Computed values

Compound & Symmetry & Theory & Result \\
\hline
C16H12N3O4Re & P-1 & HSE06 & calculated minimum direct energy gap 3.41 eV; calculated SOC-corrected band gap 3.32 eV; calculated minimum direct band gap with spin-orbit coupling 3.38 eV \\
Ag2HgGeSe4 & I-42m & HSE06 & calculated minimum direct energy gap 0.51 eV; calculated SOC-corrected band gap 0.42 eV; calculated minimum direct band gap with spin-orbit coupling 0.42 eV \\
CuS$_6$Br$_2$ & P$\bar{1}$ & HSE06 & calculated minimum direct energy gap 1.55 eV \\
C$_6$H$_7$Br$_2$N & P2$_1$/c & HSE06 & calculated minimum direct energy gap 3.67 eV; calculated SOC-corrected band gap 3.59 eV \\
Li$_4$Lu$_2$O$_5$ & Cmmm & HSE06 & calculated minimum direct energy gap 4.42 eV; calculated SOC-corrected band gap 4.37 eV; calculated minimum direct band gap with spin-orbit coupling 4.37 eV \\
BaAsF$_5$ & Pbcm & HSE06 & calculated minimum direct energy gap 6.75 eV; calculated SOC-corrected band gap 6.73 eV \\
NaGaUO$_5$ & C2/c & HSE06 & calculated minimum direct energy gap 3.87 eV; calculated SOC-corrected band gap 3.47 eV; calculated minimum direct band gap with spin-orbit coupling 3.47 eV \\
Tl$_2$TiBr$_5$Cl & I4mm & r2SCAN+rVV10 & calculated minimum direct energy gap 1.63 eV; calculated SOC-corrected band gap 1.53 eV \\
Sr$_3$Al$_2$HfO$_8$ & P$\bar{3}$m1 & r2SCAN & calculated minimum direct energy gap 4.44 eV; calculated SOC-corrected band gap 4.35 eV \\
ordered In$_{0.75}$Al$_{0.25}$As & P$\bar{4}$3m & HSE06 & calculated minimum direct energy gap 1.04 eV; calculated SOC-corrected band gap 0.92 eV; calculated minimum direct band gap with spin-orbit coupling 0.92 eV \\
C$_{10}$H$_{10}$AuCl$_5$N$_2$ & Ibam & HSE06 & calculated minimum direct energy gap 2.73 eV; calculated SOC-corrected band gap 2.76 eV; calculated minimum direct band gap with spin-orbit coupling 2.77 eV \\
GaF$_2$ & C2/c & HSE06 & calculated minimum direct energy gap 3.67 eV; calculated SOC-corrected band gap 3.67 eV \\